Calculated properties

Q: What does HSE06 give for Cd2Si2AsN3 (space group C2, #5) (remark: doubtful: it includes the strain energy of another functional's geometry)?
A: The energy of mixing from CdSiAs2 and CdSiN2 in the I-42d structure is 136.5 meV/atom.